Simulation summary

With r2SCAN meta-GGA, we obtain for a (101)-oriented film of Mn-Fe-Al compound MnFe2Al3 (slab thickness ca. 8 Å, Miller indices {310} in the underlying cubic lattice, Cd substitution at the outermost Al positions) (remark: doubtful: the cell isn't fully relaxed) a magnetic moment per atom of 1.36 μB per atom. With DFT (PBEsol), we obtain for a (10-10) slab of hexagonal Ir-Co compound Ir5Co (space group P-62m) (slab thickness = 16.1 Å) (remark: not the ground state) a magnetic moment per atom of 0.29 μB per atom. Calculations on tetragonal HfVO4 (hafnium vanadium oxide) (space group I41md) with r2SCAN meta-GGA yield a magnetic moment per atom of 0.17 μB per atom. Calculations on monoclinic Fe-Ir-Rh compound FeIr4Rh3 (space group C2/m) with optB88-vdW yield a magnetic moment per atom of 0.38 μB per atom. With HSE12s, we obtain for CoPtCu4 (space group P-3m1) a magnetic moment per atom of 0.33 μB per atom. With r2SCAN meta-GGA, we obtain for CoPdNi4 (space group P4mm) a magnetic moment per atom of 0.87 μB per atom. With HSE06 hybrid DFT, we obtain for tetragonal LaCu2O4 (lanthanum copper oxide) (space group I41/a) a magnetic moment per atom of 0.14 μB per atom. With DFT (PBEsol), we obtain for a (100) slab of tetragonal YFeGe (yttrium iron germanide) (space group I4/mmm) (slab thickness = 6.0 Å) a magnetic moment per atom of 0.43 μB per atom. With vdW-DF-C09, we obtain for CoAg3Cu2 (space group C2/m) a magnetic moment per atom of 0.26 μB per atom. With r2SCAN+D3(BJ)-ATM, we obtain for tetragonal Ti-Ag compound Ti2Ag3 (space group I4/mmm) a magnetic moment per atom of 0.43 μB per atom. Calculations on a (010) slab of monoclinic KMnCl3 (potassium manganese trichloride) (space group P21/m) (slab thickness = 7.8 Å) with DFT (PBEsol) (remark: not the ground state) yield a magnetic moment per atom of 1.00 μB per atom. Calculations on orthorhombic Pt6Ni5Si (platinum nickel silicide) (space group Cmmm) with r2SCAN+rVV10 yield a magnetic moment per atom of 0.46 μB per atom. Calculations on Ti6V6Cr2Cu (space group Fmmm) with r2SCAN+rVV10 (remark: doubtful) yield a magnetic moment per atom of 0.43 μB per atom. With HSE06 hybrid DFT, we obtain for monoclinic V3S4 (trivanadium tetrasulfide) (space group C2/m) (remark: not the ground state) a magnetic moment per atom of 0.30 μB per atom. Calculations on a (10-10) slab of hexagonal CuAuO2 (copper gold oxide) (space group P63/mmc) (slab thickness = 5.2 Å) with HSE06 hybrid DFT yield a magnetic moment per atom of 0.10 μB per atom. Calculations on Fe3CoPt2Ni6 (space group Pm) with DFT (PBEsol) yield a magnetic moment per atom of 1.15 μB per atom. With HSE06 hybrid DFT, we obtain for a (110) slab of tetragonal Co-Ag-Zn compound CoAg3Zn4 (space group P4/mmm) (slab thickness = 6.0 Å) a magnetic moment per atom of 0.20 μB per atom. With SCAN, we obtain for tetragonal AgCuB2F10 (space group P4) a magnetic moment per atom of 0.07 μB per atom. Calculations on a (010) slab of orthorhombic W-Co-Pt compound WCo5Pt6 (space group Cmmm) (slab thickness = 5.7 Å) with r2SCAN meta-GGA yield a magnetic moment per atom of 0.85 μB per atom. With DFT-LDA, we obtain for orthorhombic Fe11Si (iron silicide) (space group Cmmm) a magnetic moment per atom of 1.77 μB per atom. Calculations on a (001)-oriented film of MoTi2Ge2Si4 (ca. 13 Å thick, in the ordered crystal's own setting, outermost Si sites occupied by Sn) with r2SCAN meta-GGA yield a magnetic moment per atom of 0.17 μB per atom. With HSE06 hybrid DFT, we obtain for the (0001) surface of Fe2Co2Ge (space group R-3m) (12.4 Å film) a magnetic moment per atom of 1.90 μB per atom. With DFT (PBEsol), we obtain for tetragonal Mn-Ni-Pd compound Mn4NiPd3 (space group I4/mmm) (remark: not the ground state) a magnetic moment per atom of 2.16 μB per atom. Calculations on Ti3InAl4N8 (space group P3m1) with r2SCAN meta-GGA yield a magnetic moment per atom of 0.19 μB per atom.